Simulation summary

| Crystal | Symmetry | Theory | Theoretical VBM–CBM gap [eV] |
|---|---|---|---|
| thallium zinc chloride TlZnCl3 | Cmcm | DD-r2SCANH with spin-orbit coupling | 4.83 |
| sodium barium arsenide NaBaAs | P-62m | DD-r2SCANH with spin-orbit coupling | 1.72 |